Relaxed structures from a DFT study of an O vacancy near the interface of HfO2/SiO2 on Si0.75Ge0.25(001) strained to Si

They can include metastable forms and reference structures, such as a clean host or a free molecule. Learned potentials proposed many of the starting structures, and made any amorphous part.

A periodic cell (Ge44H8Hf66O259Si200, charge +1, net moment 1 μB), relaxed in HSE06:
577
Lattice="10.8885 10.8885 0 -10.8885 10.8885 0 1.0626 -0.3853 38.1647" pbc="T T T"
O -8.028 13.642 0.099
O 2.861 13.641 0.101
O -2.55 8.124 0.153
Si -1.395 9.264 0.21
Si -6.83 14.742 0.23
Si 4.059 14.742 0.231
O -2.553 19.014 0.152
Si -1.397 20.153 0.209
Si 1.611 1.74 0.334
Si 2.015 7.056 0.296
Si -6.799 9.384 0.281
Si 4.089 9.383 0.284
Si 1.612 12.627 0.334
Si 2.016 17.947 0.293
Si -3.665 6.978 0.41
Si -3.666 17.866 0.409
Si -1.735 3.559 0.499
Si -3.379 12.682 0.499
Si 7.511 12.683 0.502
Si -1.736 14.447 0.496
Si 0.266 8.137 1.507
Ge -8.043 10.939 1.544
Ge 2.846 10.938 1.547
Si 0.266 19.025 1.503
Si 3.078 5.496 1.642
Ge -5.282 8.18 1.634
Ge 5.607 8.179 1.638
Si -2.363 10.931 1.64
Si 8.526 10.931 1.642
Si -5.197 13.66 1.618
Si 5.692 13.661 1.62
Si 3.079 16.388 1.639
Ge -2.566 5.381 1.74
Ge -2.565 16.269 1.737
Ge 0.082 2.751 1.77
Ge 0.08 13.64 1.767
Si -6.574 12.253 2.933
Si 4.315 12.253 2.935
Ge 1.571 4.204 3.003
Si -1.054 6.779 2.955
Si -9.352 9.519 2.966
Si 1.537 9.519 2.971
Ge -3.855 9.608 2.974
Ge 7.035 9.608 2.976
Ge 1.569 15.097 2.996
Si -1.054 17.668 2.951
Si -3.958 4.09 3.138
Si -6.537 6.798 3.103
Si 4.351 6.796 3.106
Si -3.958 14.978 3.134
Si -1.104 1.284 3.173
Si -1.106 12.174 3.171
Ge -2.464 8.148 4.34
Ge 2.951 13.617 4.347
Ge -2.46 19.036 4.34
Si -2.524 2.709 4.419
Si 0.214 5.5 4.437
Si -7.958 8.198 4.359
Si 2.93 8.195 4.364
Si -5.26 10.926 4.372
Si 5.63 10.927 4.375
Ge -7.935 13.61 4.356
Si -2.526 13.599 4.417
Si 0.215 16.391 4.433
Si -5.223 5.471 4.511
Si -10.609 10.835 4.466
Si 0.277 10.839 4.467
Si -5.221 16.357 4.511
Si 1.586 6.848 5.744
Si -3.896 12.253 5.74
Si 6.997 12.252 5.743
Si 1.586 17.742 5.738
Si -1.139 4.087 5.774
Si 4.281 4.097 5.776
Si -3.83 6.825 5.816
Si -6.585 9.543 5.757
Si -1.127 9.512 5.762
Si 4.304 9.541 5.759
Si -9.277 12.237 5.801
Si 1.608 12.251 5.793
Si -1.139 14.979 5.768
Si 4.275 14.989 5.772
Si -3.823 17.71 5.814
Si -1.124 20.399 5.763
Si 0.231 2.719 7.143
Ge 2.926 5.474 7.148
Ge -2.515 10.886 7.118
Ge 8.379 10.885 7.121
Ge -5.254 13.599 7.139
Si 0.228 13.618 7.144
Ge 5.634 13.607 7.131
Ge 2.924 16.371 7.144
Si -2.466 5.465 7.164
Ge 0.202 8.143 7.16
Si -5.215 8.193 7.153
Si 5.682 8.188 7.15
Si -7.899 10.911 7.169
Si 2.985 10.926 7.154
Si -2.458 16.352 7.165
Ge 0.208 19.034 7.161
Si -1.125 1.358 8.508
Ge -3.876 4.116 8.537
Si 1.567 4.086 8.523
Si -6.551 6.814 8.528
Si 4.347 6.81 8.523
Si -3.866 9.536 8.541
Si 7.033 9.527 8.542
Ge 1.592 9.562 8.527
Si -1.133 12.253 8.501
Ge -3.865 14.997 8.534
Si 1.557 14.998 8.524
Si -1.146 6.792 8.582
Ge -9.287 9.541 8.55
Si -6.575 12.253 8.578
Si 4.316 12.256 8.565
Si -1.138 17.682 8.582
Si 0.183 -0.002 9.893
Ge -2.502 2.694 9.931
Si 2.964 2.784 9.892
Si 0.229 5.423 9.913
Si -5.243 5.475 9.934
Si 5.65 5.456 9.929
Si -2.517 8.182 9.916
Ge 2.993 8.169 9.934
Si 8.391 8.18 9.921
Si -5.179 10.909 9.924
Si 0.162 10.887 9.884
Si 5.717 10.913 9.909
Ge -2.5 13.575 9.946
Si 2.972 13.694 9.863
Si 0.23 16.333 9.94
Ge -7.903 8.134 9.978
Si 1.569 1.393 11.128
Si 1.571 12.298 11.074
Si 7.016 6.815 11.246
Si -1.158 4.109 11.264
Si 4.329 4.103 11.343
Si -3.887 6.836 11.265
Si 1.595 6.77 11.274
Si -1.177 9.539 11.318
Si 9.745 9.53 11.319
Si -6.5 9.557 11.275
Si 4.406 9.557 11.264
Si -1.165 15.01 11.273
Si 4.317 15.004 11.336
Si -3.868 12.226 11.389
Si 7.032 12.218 11.37
Si 1.586 17.635 11.367
Ge 2.981 11.032 12.448
Ge 0.187 2.66 12.543
Ge -7.915 10.989 12.501
Ge 0.223 13.561 12.514
Si 0.216 8.126 12.596
Ge -2.521 5.49 12.657
Si 2.994 5.523 12.687
Ge -5.191 8.191 12.728
Ge 5.733 8.179 12.707
Si 8.409 10.868 12.748
Si 5.697 13.644 12.708
Ge -2.543 16.358 12.682
Si 0.234 19.051 12.675
Si -2.535 10.844 12.784
Si -5.216 13.609 12.759
Si 2.988 16.338 12.776
Si 1.669 9.545 13.726
Ge 1.578 4.077 13.881
Si -9.228 9.584 13.866
Si 4.361 12.22 14.016
Si -1.126 12.273 14.004
Ge 1.6 14.815 14.022
Si -1.117 6.856 14.059
Si 4.278 6.905 14.146
Si -6.594 12.219 14.074
Si 9.784 12.21 14.067
Si -3.904 14.995 14.148
Si 7.018 15 14.102
Si -1.106 17.7 14.062
Si -6.638 6.916 14.172
Ge -3.849 9.522 14.335
Ge 7.164 9.479 14.255
Si 0.442 10.934 15.106
Si 2.643 2.501 15.233
Si 0.031 5.209 15.224
Si 3.412 8.883 15.155
Si 5.231 10.436 15.236
Si 0.56 0.167 15.286
Si -2.187 2.975 15.312
Si -2.198 13.869 15.336
Si 0.04 16.064 15.254
Si -4.998 5.767 15.377
Si -7.622 8.768 15.351
Si -5.824 10.42 15.39
Si 2.734 13.186 15.367
Si 5.86 5.768 15.452
Si 8.3 7.804 15.615
Si -2.61 7.85 15.604
O 1.576 1.368 15.722
O -1.076 4.103 15.773
O -3.767 6.733 15.817
O -1.094 14.991 15.816
O 7.086 6.754 15.879
O 1.839 11.754 15.934
H 0.779 5.819 16.343
H 0.778 16.716 16.353
O 3.036 3.304 16.583
O 0.253 10.176 16.594
O 8.099 13.143 16.647
O 2.756 9.176 16.689
H 5.364 10.817 16.674
O -2.727 13.069 16.655
O 0.313 21.125 16.687
H -5.569 10.839 16.797
O 3.039 13.895 16.778
O 5.196 16.294 16.798
O 2.485 19.539 16.82
O 5.118 5.431 16.861
O -2.031 8.098 17.124
Si 1.786 10.38 17.119
O -1.977 18.991 17.108
Si 1.285 20.257 17.672
O -4.448 14.434 18.004
Si 2.559 3.398 18.125
Si -3.064 13.607 18.15
O 6.402 14.433 18.119
O 1.038 4.002 18.234
O -0.89 5.928 18.163
Si 7.811 13.625 18.167
Si 2.567 14.428 18.241
O 1.02 14.945 18.18
O -0.898 16.832 18.169
Si 5.295 4.657 18.263
Si 5.33 15.635 18.253
Si -1.193 7.514 18.41
Si -1.108 18.424 18.367
O 0.336 19.148 18.37
O -1.705 3.493 18.631
O 2.095 10.789 18.606
O -1.703 14.38 18.619
O 3.773 15.408 18.682
O 2.64 1.93 18.761
O 3.802 4.242 18.77
Si -0.422 4.502 18.811
O -8.925 10.283 18.817
Si -0.44 15.41 18.804
O -3.473 12.407 19.122
O 7.445 12.384 19.108
O 2.713 13.212 19.263
O -4.908 5.642 19.432
O 5.942 5.558 19.44
Si -8.85 11.653 19.685
O -2.031 7.716 19.828
Si 2.067 11.875 19.837
O -1.888 18.678 19.788
O 0.527 1.248 20.046
O -4.271 10.088 20.141
O 6.626 10.086 20.137
O 0.504 12.171 20.102
O -0.209 4.733 20.38
Si -3.412 11.45 20.414
Si 7.497 11.445 20.412
O -0.2 15.598 20.372
O -1.818 11.162 20.6
O 9.088 11.151 20.616
Si -4.52 5.217 20.956
O -7.99 11.47 21.029
Si -4.53 16.081 20.965
O 2.856 11.392 21.128
Si -0.531 1.03 21.221
O -3.093 4.54 21.241
O -3.091 15.425 21.248
Si -0.574 11.923 21.257
Si -1.75 7.99 21.41
Si -1.72 18.891 21.391
Hf -4.921 8.804 21.474
Hf 5.968 8.809 21.468
O -5.64 15.06 21.59
O 5.236 15.088 21.554
O -4.527 6.675 21.681
O 6.35 6.668 21.656
O -0.546 8.925 21.721
O 3.221 5.766 21.83
O -3.866 12.111 21.803
O 7.029 12.106 21.799
O 3.191 16.641 21.843
O -0.557 19.843 21.785
Hf -1.208 4.467 21.999
O -6.762 8.218 22.034
Hf -1.203 15.357 22.001
O -0.881 2.418 22.057
O 4.127 8.235 22.052
O -0.907 13.31 22.091
O -3.069 8.585 22.248
O 7.822 8.57 22.206
O -1.606 17.469 22.217
O 2.829 3.151 22.33
O -1.61 6.581 22.258
O 1.533 7.709 22.306
O 1.528 18.605 22.315
Si 3.859 4.375 22.355
O 2.851 14.018 22.364
Si 3.863 15.262 22.361
O 0.125 0.283 22.501
Si 2.99 7.192 22.538
O 0.051 11.15 22.53
Si 2.984 18.08 22.537
O -5.52 10.267 22.747
O 5.374 10.271 22.75
Hf -7.774 11.926 22.941
Hf 3.124 11.91 23.04
O 0.362 4.808 23.313
Hf 0.657 9.225 23.286
O 0.368 15.7 23.31
Hf 0.673 20.129 23.302
O -8.32 9.963 23.449
Hf -3.343 6.643 23.515
O 2.547 9.938 23.488
Hf -3.336 17.524 23.488
Hf -4.343 11.736 23.699
Hf 6.559 11.739 23.7
O -6.027 12.83 23.746
O 4.89 12.849 23.769
O 1.562 1.823 23.883
O 1.536 12.704 23.886
O 3.814 4.606 24.008
O -4.445 5.01 23.989
O 3.82 15.504 24.012
O -4.442 15.899 23.983
Hf -0.475 1.546 24.118
O -2.06 4.863 24.116
O -2.058 15.753 24.101
O 3.324 7.208 24.209
O -5.041 7.613 24.222
O 5.856 7.607 24.208
Hf -0.495 12.426 24.154
O -2.519 12.866 24.178
O 8.381 12.874 24.162
O 3.319 18.109 24.209
Hf 1.819 3.832 24.338
Hf -6.477 9.199 24.303
Hf 4.422 9.18 24.293
Hf 1.82 14.72 24.341
O 0.545 7.823 24.816
O 0.546 18.716 24.828
Hf -0.49 6.029 24.901
O -0.276 10.6 24.916
O 10.618 10.615 24.9
Hf -0.488 16.918 24.899
O -2.185 18.322 24.945
O -2.181 7.441 24.961
O -4.693 10.153 25.061
O 6.19 10.155 25.062
Hf 5.017 5.913 25.155
O -7.2 11.215 25.237
O 3.68 11.241 25.212
Hf -3.422 14.496 25.181
Hf 7.476 14.497 25.182
Hf 5.015 16.808 25.158
O 0.093 3.068 25.422
O 0.093 13.967 25.43
O 1.353 5.485 25.619
O 1.356 16.372 25.618
O -4.346 12.565 25.698
O 6.565 12.56 25.708
Hf -6.38 13.073 25.88
Hf 4.531 13.087 25.901
O 2.696 13.89 26.047
O 2.687 3.009 26.053
O -5.332 14.895 26.09
O 5.566 14.899 26.096
Hf 2.132 7.315 26.171
O -7.205 8.771 26.198
O 3.687 8.778 26.187
Hf 2.13 18.204 26.176
O -4.207 6.26 26.493
O 6.678 6.259 26.489
O 3.732 6.029 26.671
O -2.308 9.763 26.696
O 8.588 9.761 26.683
O 3.729 16.913 26.673
O -1.119 5.993 26.778
O -1.123 16.879 26.772
Hf 8.279 7.575 26.949
Hf -4.094 10.634 26.926
Hf 6.803 10.636 26.925
O 1.437 0.771 27.022
Hf -2.61 7.577 26.958
O 1.258 9.114 27.035
Hf -0.388 10.417 26.963
Hf 10.504 10.426 26.956
O 1.434 11.658 27.019
O 1.256 20.006 27.039
O -2.921 3.748 27.075
Hf -7.894 10.466 27.085
Hf 2.993 10.467 27.074
O -2.926 14.636 27.072
O -0.981 12.34 27.195
O 9.91 12.343 27.204
Hf 0.917 2.709 27.324
Hf 0.918 13.596 27.327
O -6.218 11.777 27.516
O 4.676 11.761 27.507
O -4.407 8.808 27.726
O 6.491 8.809 27.726
Hf -4.395 4.909 28.064
Hf -4.397 15.801 28.063
O 1.922 6.896 28.228
O -0.933 7.933 28.189
O 1.921 17.784 28.232
O -0.937 18.813 28.188
O -3.646 12.02 28.346
O -0.521 3.908 28.367
O 7.246 12.016 28.352
O -0.522 14.794 28.364
O 2.225 3.778 28.482
Hf -2.035 13.378 28.541
Hf 8.855 13.38 28.546
O 2.229 14.666 28.479
O 4.896 14.541 28.617
O -5.996 14.556 28.627
Hf 3.357 5.464 28.655
O -2.883 6.168 28.713
Hf 3.355 16.355 28.655
O -2.885 17.057 28.71
Hf -0.95 5.851 28.915
Hf -0.953 16.738 28.914
O -5.69 6.381 29.01
O 5.199 6.386 29.008
O -8.141 9.71 29.042
O 2.753 9.713 29.028
O -0.283 10.323 29.039
O 10.6 10.323 29.033
Hf 0.816 8.503 29.14
Hf 0.808 19.392 29.141
Hf -5.309 12.764 29.366
Hf 5.585 12.756 29.374
O 0.907 1.861 29.523
O 0.909 12.751 29.52
Hf -5.133 8.32 29.559
Hf 5.757 8.323 29.557
O -3.605 14.348 29.571
O 7.284 14.348 29.575
O -5.499 10.469 29.807
O 5.39 10.471 29.812
O -7.171 12.386 30.063
O 3.718 12.384 30.06
O 0.163 6.929 30.275
O 0.159 17.815 30.275
Hf 2.343 2.961 30.364
O -1.635 12.751 30.428
O 9.253 12.752 30.433
Hf 2.347 13.849 30.364
O 2.881 5.096 30.538
O -3.52 8.207 30.538
O 7.368 8.207 30.541
O 2.883 15.981 30.538
Hf -7.291 10.356 30.686
Hf 3.592 10.353 30.683
Hf -0.006 11.368 30.748
Hf 10.879 11.365 30.747
O -1.356 4.639 30.919
O -1.357 15.526 30.918
O 0.899 9.349 31.046
O 0.882 20.236 31.047
O -6.49 8.469 31.058
O 4.395 8.469 31.054
O -5.043 13.371 31.405
O 5.845 13.372 31.408
Hf -2.971 14.118 31.561
Hf 7.92 14.119 31.565
O 1.935 0.833 31.763
O 1.055 3.676 31.826
O 1.938 11.725 31.764
O 1.055 14.562 31.823
Si -0.313 4.484 32.132
Si -3.181 8.4 32.103
Si 7.705 8.4 32.106
Si -0.314 15.369 32.13
O 3.503 3.377 32.222
O -3.822 4.913 32.248
O 3.503 14.265 32.224
O -3.823 15.801 32.246
Hf 0.267 7.854 32.304
Hf 0.262 18.739 32.305
O 2.391 7.202 32.424
O -1.722 7.84 32.361
O -1.017 10.977 32.439
O 9.87 10.978 32.441
O 2.39 18.089 32.422
O -1.727 18.724 32.366
O -3.43 9.944 32.483
O 7.458 9.943 32.487
Hf 2.51 5.176 32.619
Hf 2.507 16.063 32.619
Si -6.068 13.475 32.673
Si 4.821 13.476 32.676
O 0.346 5.8 32.777
O -3.082 12.586 32.798
O 7.805 12.586 32.801
O 0.345 16.685 32.776
O -4.387 7.581 32.918
O 6.497 7.581 32.919
O -7.683 9.829 32.86
O 3.209 9.83 32.86
O -6.646 11.996 33.038
O 4.245 11.998 33.044
O 4.726 5.941 33.106
Hf -6.84 7.941 33.125
Hf 4.051 7.942 33.124
Si -2.485 11.126 33.088
Si 8.403 11.127 33.091
O 4.728 16.832 33.108
O -1.12 3.571 33.239
Si -8.154 11.35 33.151
Si 2.738 11.351 33.151
O -1.12 14.457 33.238
Si -4.513 5.933 33.255
Si 6.374 5.931 33.254
O -5.464 14.185 34.01
O 5.425 14.187 34.012
O 0.299 8.701 34.097
O 0.298 19.588 34.097
O 1.916 0.772 34.468
O 1.917 11.661 34.468
O 2.437 5.188 34.58
O 2.436 16.076 34.579
O -3.701 5.836 34.666
O -2.628 10.94 34.71
O 8.261 10.941 34.713
O -3.703 16.723 34.665
Si -0.906 3.416 34.897
Si -0.906 14.304 34.896
O 3.418 7.597 34.98
O 3.414 18.486 34.98
O 0.62 2.869 35.241
O 0.62 13.757 35.24
O -1.26 4.891 35.438
O -1.623 7.448 35.412
O -2.091 13.369 35.432
O 8.798 13.371 35.434
O -1.262 15.778 35.437
O -1.625 18.335 35.411
O 3.486 2.518 35.496
Si -0.128 8.12 35.529
O 3.486 13.408 35.497
Si -5.779 13.663 35.536
Si 5.11 13.663 35.538
Si -0.13 19.008 35.529
Si 1.955 1.941 35.597
Si -2.4 6.045 35.624
Si 2.443 6.436 35.6
Si 1.955 12.83 35.597
Si -2.402 16.933 35.623
Si 2.44 17.324 35.6
Si -3.083 12.111 35.721
Si 7.805 12.113 35.723
O -4.693 12.44 35.668
O 6.196 12.441 35.67
O 0.939 6.966 35.889
O 0.936 17.852 35.889
O -0.068 9.191 36.781
O -5.444 14.653 36.791
O 5.445 14.653 36.792
O -0.071 20.079 36.78
O 1.872 1.243 37.055
O 2.849 5.862 37.07
O -3.014 5.977 37.124
O 1.873 12.13 37.055
O 2.849 16.75 37.069
O -3.017 16.866 37.123
H -5.087 9.572 37.238
H 5.801 9.57 37.242
O -2.774 11.649 37.227
O 8.115 11.651 37.23
H -0.179 3.616 37.348
H -0.18 14.503 37.345
O -6.849 7.901 37.979
O 4.039 7.899 37.984
